DFT results

Mo$_{3}$O$_{12}$Rb$_{2}$Se in P31c by r2SCAN => bulk elastic modulus 45 GPa
MgBeSn2P4 in I-4 by r2SCAN => bulk elastic modulus 70 GPa
CaZrO3 in R-3 by r2SCAN => bulk elastic modulus 138 GPa; vs observed: CaZrO3 (GdFeO3-type perovskite, Pnma): bulk modulus = 154 GPa (isothermal, from high-pressure compression)
As$_{3}$GaIn$_{2}$Mg$_{2}$Se$_{3}$Zn in Pmm2 by r2SCAN => bulk elastic modulus 57 GPa